compound & system & method & remark & result \\
\hline
a free-standing (110) film of 2 cation layers cut from tetragonal (P42/nmc) Hf0.5Zr0.5O2 & indexed on a 3.6 × 3.6 × 5.2 Å cell, Hf and Zr in alternate planes, in-plane lattice relaxed, with areas as cut, bare & LDA on r2SCAN+rVV10 geometries & not checked against measurements; the film left that phase as it relaxed, and what it became depends on the search & excess energy per surface area (mean of both faces, relative to the crystal) 0.944 J/m²; energy relative to the bulk monoclinic (P21/c) phase 857.4 meV per cation; magnitude of the difference between its faces' vacuum levels 0.00 eV \\
free-standing (011) slab of polar orthorhombic (Pca21) ZrO2 with 8 cation layers & without surface passivation, polar axis along [001] & HSE06 on r2SCAN+rVV10 geometries & not checked against measurements; includes the effect of the field from its faces' net charge; it may have no barrier to the lower form; only metastable & excess energy per surface area (mean of both faces, relative to the crystal) 1.565 J/m²; energy relative to the bulk monoclinic (P21/c) phase 524.7 meV per cation \\